Calculated properties

At the transition-state theory with Eckart tunneling on ωB97M-V//ωB97X-D3(BJ) level, the gas-phase ligand exchange Cu(hfac)(cod) + BH3 → CuH(cod) + BH2OC(CF3)(CHC(CF3)(O)) (cod: 1,5-cyclooctadiene, hfac: hexafluoroacetylacetonate) (remark: not checked against measurements) shows a log10 of the reaction probability per collision (100 °C, high-pressure limit) of -14.7, a log10 of the reaction probability per collision (200 °C, high-pressure limit) of -12.5, a log10 of the reaction probability per collision (300 °C, high-pressure limit) of -11.1 and a log10 of the reaction probability per collision (400 °C, high-pressure limit) of -10.1. At the DFT-HSE06 level, the chlorine–magnesium complex (Cl_O–Mg_Zr) in baddeleyite (ZrO2) (charge 0, spin 1/2, on the O site with 3 Zr at a mean 2.09 Å, about C1 symmetry, nucleus: Zr with 7 O at 2.05 to 2.33 Å, 2.15 Å from the atom with the most spin) (remark: this charge is never the stable one; the isotropic part lacks core polarization) shows an axial ⁹¹Zr hyperfine coupling b (A∥ = a + 2b) of 0.54 MHz. According to DFT-r2SCAN, the nitrogen–silicon complex (N_O–Si_Y) in cubic Y2O3 (charge +1, C1 symmetry, local vibrational mode: the 5th highest of 5, mostly of atoms other than the defect's Si and N) (remark: its lab check passed, but had no case like this; may lie within the host's longitudinal optical band) has a harmonic wavenumber of 630 cm-1. According to harmonic transition-state theory on r2SCAN+rVV10//rev-vdW-DF2, the decomposition of SiH2Cl2* to SiHCl2* + H* over silicon-terminated Mo3Si(110) with preadsorbed chlorine (8.9 atoms/nm²) (surface cell area 1.35 nm²) (remark: the same calculation in rev-vdW-DF2 missed its lab check on clean surfaces' barriers; the barrier may be too low, as DFT didn't follow the whole path) has a log10 of the reaction probability per collision from the gas (300 °C, if the layer doesn't block it) of -19.5. At the r2SCAN on HSE06 geometries level, gold incorporated on the silicon sublattice in 4H-SiC (4H polytype, charge -1, spin 1, on the hexagonal site of Si, about Cs symmetry, nucleus: Si with 4 C at 1.81 to 1.90 Å, 3.06 Å from the atom with the most spin, mean of 3 alike) (remark: the ground state is unsure; the isotropic part lacks core polarization) shows an isotropic ²⁹Si hyperfine coupling a of -7.93 MHz and an axial ²⁹Si hyperfine coupling b (A∥ = a + 2b) of -0.68 MHz. At the DFT-r2SCAN level, an In atom (bonded to 6 O; 3.85 Å from the defect) at an O vacancy holding one H (charge -1; as H on metal; the missing O was bonded to 1 In and 2 Zn; nearest metals Zn at 1.8 Å, Zn at 2.0 Å, In at 2.1 Å, In at 3.3 Å and Ga at 3.4 Å) in amorphous In-Ga-Zn-O (In:Ga:Zn = 3:1:2) (remark: not checked against measurements; a learned potential made the glass; it may ionize in a larger cell; metals trap two of the electrons, and in HSE06 such forms are almost never as stable as charge +1; without the cell's charged background, about 0.2 eV higher per unit of positive charge; with the core hole its sign may differ) shows an initial-state In 1s binding-energy shift (relative to its element's mean in the defect-free film) of -0.22 eV and an initial-state In 1s binding-energy shift (relative to the same atom without the defect) of 0.02 eV. At the HSE06 ΔSCF on r2SCAN+rVV10 geometries level, a C atom (bonded to 2 H and C, and to Zn of the surface) of intact adsorbed C2H4 on hydroxylated wurtzite ZnO(0001), with 5.6 bridging OH per nm² (coverage 0.92 per nm²) (remark: not checked against measurements; the slab has an unscreened polarization field; a bond of the surface opens) shows a core-level C 1s binding-energy shift (relative to C bonded to 2 H and C in gaseous C2H4) of -4.35 eV. At the PW6B95-D3(BJ)//ωB97X-D3(BJ) level, the gas-phase protolysis YCp3 + HI → YCp2I + CpH (remark: the same calculation in ωB97M-V missed its lab check on activation energies) shows an activation enthalpy at 298 K (from separated reactants, singlet path) of -12.5 kJ/mol. At the binary-encounter-Bethe (BEB) theory on G0W0 levels//ωB97X-D3(BJ) level, gaseous Ge(OH)3 (name: trihydroxogermanium) (remark: not checked against measurements) shows an electron-impact ionization rate coefficient (Maxwellian electrons, kT = 2 eV) of 1.7e-16 m³/s, an electron-impact ionization rate coefficient (Maxwellian electrons, kT = 3 eV) of 1.5e-15 m³/s, an electron-impact ionization rate coefficient (Maxwellian electrons, kT = 5 eV) of 1e-14 m³/s and an electron-impact ionization rate coefficient (Maxwellian electrons, kT = 10 eV) of 5.7e-14 m³/s. At the BEEF-vdW on rev-vdW-DF2 geometries level, an ordered monolayer of the thiol C18H38S (R-SH → RS* + ½ H2, R = octadecyl) on bare β-Mo2N(001) (3.69 molecules per nm², 2 per cell) (remark: not checked against measurements; r2SCAN+rVV10's magnetism here may be an artefact; the uncoated surface has a lower, rebuilt form) shows a reaction energy per molecule (from the uncoated surface and the gas, negative if favourable) of -2.83 eV. According to HSE06 on r2SCAN+rVV10 geometries, Pca21-phase Hf0.5Zr0.5O2 doped with 6.25% Al and 3.12% Ti (cation-site basis) and containing 1.56% compensating O vacancies (O-site basis) (zero external stress, one special quasi-random Zr15Hf14Al2TiO63 cell, domain-wall-free switching with interchange of the spacer and polar layers) (remark: not checked against measurements) has a switching barrier of 37.0 meV per formula unit. According to r2SCAN with half a core hole, a random O atom in amorphous In-Ga oxide (In:Ga = 3:1) (defect-free) (remark: such values missed their lab check; a learned potential made the glass) has a centroid of the O K-edge absorption (over 528 to 548 eV, with 1 eV broadening, calibrated to ZnO's measured peak, mean over the 11 sites where it's bonded to 4 In) of 538.37 eV and a centroid of the O K-edge absorption (over 528 to 548 eV, with 1 eV broadening, calibrated to ZnO's measured peak, mean over the 8 sites where it's bonded to 1 In and 2 Ga) of 538.97 eV. According to RPBE, S substituting for Co at the Σ9 (221)[1-10] symmetric tilt grain boundary in fluorite CoSi2 (1 solute atom per 1.27 nm²) (remark: not checked against measurements) has a segregation energy from a substitutional site in bulk CoSi2 (negative if bound) (most stable site) of 0.07 eV. At the TASK level, a near-interface Ga vacancy, Si3N4 on the polar faces of Al0.25Ga0.75N (5.8 Å into the Al0.25Ga0.75N from interface 1, the metal face, (0001), of Al0.25Ga0.75N against Si3N4, site bonded to 4 N) (remark: one site in one model; a metastable level in HSE06; the defect moves or rebonds away from this site; the same calculation in HSE06 missed its lab check) shows a transition level above valence band of Al0.25Ga0.75N (+3/+2) of 0.54 eV and a transition level above valence band of Al0.25Ga0.75N (+2/+1) of 0.54 eV. According to r2SCAN+rVV10, a single Mo adatom on Al(111) with Ag in a quarter of its top layer (remark: the adatom is metastable, as it's lower once it enters or rearranges the surface; functionals disagree on its spin; the added element's arrangement is assumed) has an energy change on exchange with a surface atom of -2.979 eV. According to G0W0@ωB97X-D3(BJ)//ωB97X-D3(BJ), gaseous CHFBr (name: bromofluoromethyl radical) (remark: not checked against measurements) has a binding energy of occupied level 13 (counted from the highest, with levels of like energy grouped) of 38.9 eV. According to r2SCAN+rVV10, a loss peak (mostly the antisymmetric deformation of CH3 bonded to Si; the higher in wavenumber of 2 such) in the infrared difference spectrum (after less before, reacting groups only, field normal to the surface, 20 cm-1 line width) of the step O-SiMe3* + ZnEt2 → O-ZnEt* + SiMe3Et (earlier: SiMe3(NMe2) binds at O-H and loses NMe2 as HNMe2) on (101) surface of α-cristobalite SiO2 with 4.9 Q³ silanols/nm² (cell area 1.6 nm²) (remark: not checked against measurements; the product may have lower forms) has an infrared intensity lost (per cell, as that of one line of the same height) of 4.2 km/mol. According to RPBE ΔSCF on r2SCAN+rVV10 geometries, a Si atom (bonded to 3 O and C, and to N of the surface) of intact adsorbed Si(nPr)(OMe)3 on clean TiN(100) (coverage 0.56 × 10¹⁴ cm⁻²) (remark: its lab check passed, but had no case like this; the hole is probably overscreened in this small cell) has a core-level Si 2p3/2 binding energy (from the Fermi level, calibrated to one measured line) of 102.51 eV. According to LC-ωPBE-D3(BJ)/SMD//B3LYP-D4 with no outer waters, the aqueous conversion of [MoO2(C2HO4)2(H2O)] (distorted octahedral, singlet, ligand bound by 3 carboxyl O, protonated at carboxyl O ×2) to [MoO2(C2HO4)2] (octahedral, singlet, ligand bound by 4 carboxyl O, protonated at carboxyl O ×2) (balanced by liquid water; ligand, in any protonation state: oxalate) (remark: not checked against measurements) has a standard Gibbs energy change at 25 °C of -12.8 kJ/mol. At the DD-PBE0 on HSE06 geometries level, the gallium–vacancy complex (Ga_Ti–Va_O) in rutile TiO2 in P42/mnm, No. 136 (charge 0, spin 1/2, about C1 symmetry, nucleus: Ga with 5 O at 1.83 to 1.95 Å, part of the defect, 7.3 Å from the atom with the most spin) (remark: the defect's images may have set the spin's place; the isotropic part lacks core polarization) shows an isotropic ⁶⁹Ga hyperfine coupling a of 0.69 MHz and an axial ⁶⁹Ga hyperfine coupling b (A∥ = a + 2b) of -0.03 MHz. At the r2SCAN ΔSCF level, the metal atom (of those within 4 Å) whose 1s level changes most at an O vacancy (charge +2) in amorphous In-Ga-Zn-O (In:Ga:Zn = 2:3:1) (remark: not checked against measurements; a learned potential made the glass; some sites include a lasting rearrangement of the glass) shows a scatter (1σ) of the core-level Ga 2p binding-energy shift (over 18 sites where that is Ga) of 0.37 eV, a scatter (1σ) of the core-level In 3d binding-energy shift (over 14 sites where that is In) of 0.35 eV and a scatter (1σ) of the core-level Zn 2p binding-energy shift (over 4 sites where that is Zn) of 0.41 eV. According to ωB97M-V/SMD//B3LYP-D4, the aqueous-phase TS2 for Si-N bond dissociation of the silicon nitride cluster Si(NH2)3-NH2 by F⁻ (no further explicit waters, etchant at 1 mol/L, associative path; at this point: Si-N breaks) has a Si-N Wiberg bond order (bond to the leaving group) of 0.10, an intrinsic atomic orbital charge on the central Si of 1.84 e and an intrinsic atomic orbital charge on the leaving N of -1.29 e. At the r2SCAN on HSE06 geometries level, the manganese–scandium complex (Mn_Ga–Sc_Ga) in GaN (charge 0, spin 2, about Cs symmetry, nucleus: Ga with 4 N at 1.92 to 1.95 Å, 3.22 Å from the atom with the most spin, mean of 2 alike) (remark: the isotropic part lacks core polarization; in a test radical the isotropic part was over 25% off the all-electron value) shows an isotropic ⁶⁹Ga hyperfine coupling a of 18.7 MHz and an axial ⁶⁹Ga hyperfine coupling b (A∥ = a + 2b) of 1.08 MHz. At the TASK level, P replacing In near the interface between pseudomorphic In0.5Ga0.5As and the InP(001) substrate (distance from interface 1 into InP = 3.8 Å, 4 bonds to P) (remark: one site in one model; the same calculation in HSE06 missed its lab check) shows an effective correlation energy U (charge +1) of 0.12 eV and an effective correlation energy U (charge 0) of 0.67 eV. At the optB88-vdW on rev-vdW-DF2 geometries level, an ordered monolayer of the phosphonic acid C10H6F17O3P (R-PO(OH)2 → RPO3* + H2, R = 1H,1H,2H,2H-perfluorodecyl) on pristine (111) facet of Rh (3.22 molecules/nm², 2 per cell) (remark: this kind of calculation missed its lab check; such changes were mostly too negative; noisy by about 0.05 eV) shows a change in work function on coating of 1.13 eV. According to DFT-r2SCAN, a Ga atom (bonded to 4 O; 2.02 Å from the defect) at an O vacancy (charge +2; the missing O was bonded to 3 Ga; nearest metals Ga at 2.0 Å, Ga at 2.5 Å, Ga at 3.1 Å, Ga at 3.5 Å and Ga at 3.5 Å) in amorphous gallium zinc oxide with an atomic Ga:Zn ratio of 2:1 (remark: such values missed their lab check; a learned potential made the glass; the sign means little, as η is near 1) has a quadrupole coupling C_Q of ⁷¹Ga of -28.5 MHz and a field-gradient asymmetry η of 1. At the PW6B95-D3(BJ) on a saddle from the learned potential OrbMol-v2 level, the gas-phase protolysis TaH3Cp2 + HBr → TaH3CpBr + CpH (remark: not checked against measurements; DFT didn't confirm this saddle) shows a transition-state electronic energy relative to the separated reactants (singlet path, step 1 of 2) of 103.5 kJ/mol and a transition-state electronic energy relative to the separated reactants (singlet path, step 2 of 2) of 132.2 kJ/mol. At the optB88-vdW//rev-vdW-DF2 level, MoCl5 adsorbed on the Mo(321) surface precovered with 7.2 × 10^14 Cl atoms/cm² (surface cell area 1.11 nm²) (remark: the same calculation in rev-vdW-DF2 missed its lab check on clean surfaces; the layer rearranges into a higher form than its reference, and a lower one may exist) shows an adsorption energy (negative if bound) of -2.57 eV. At the RPBE//r2SCAN+rVV10 level, the reaction O-H* + O-SiH3* → (O)2SiH2* + H2 (later ligand exchange; following O-H* + SiH3(NiPr2) → O-SiH3* + HNiPr2; the grafted Si is bonded to one O of the surface) on hydroxylated monoclinic HfO2(001), with 7.6 bridging OH per nm² (1.06 nm² cell) (remark: not checked against measurements; may be largely strain) shows a reaction energy (to the separated products) of -0.08 eV, a reaction energy (to the adsorbed products, before desorption) of 0.18 eV and a desorption energy of the gaseous product of -0.25 eV. At the r2SCAN-D4//ωB97X-D3(BJ) level, the reactant complex of the gas-phase ligand exchange ScCp2Cl + Al(CH3)3 → Sc(CH3)CpCl + Al(CH3)2Cp (multiplicity = 1) (remark: not checked against measurements) shows an enthalpy at 298 K relative to the separated reactants of -112.9 kJ/mol. At the DFT-HSE06 level, N on Si's site near the interface of Si2N2O on Si(001) (3.9 Å into the Si from interface 1) (remark: one site in one model; one charge is only metastable; this method missed its lab check) shows a transition level above valence band of Si (+1/0) of -0.32 eV. At the harmonic transition-state theory on r2SCAN+rVV10//rev-vdW-DF2 level, O2_ads → 2 O_ads on Ir(111) (preadsorbed Cp, 1.9 nm⁻²) (surface cell area 1.61 nm²) (remark: the same calculation in rev-vdW-DF2 missed its lab check on clean surfaces' barriers; the layer has a lower arrangement that the search missed) shows a log10 of the backward rate constant in s⁻¹ (300 °C, per site at unit coverages) of -9.7.